We ran r2SCAN+U+rVV10 on NaNiPO4·H2O (space group Pmn21) and found that its density is 3.34 g/cm³ and its energy above competing phases is 1 meV/atom. We ran GGA-PBEsol on Hf3Zr3N (space group R-3, #148) and found that its density is 10.03 g/cm³ and its states at Fermi level is 0.81 per eV per atom.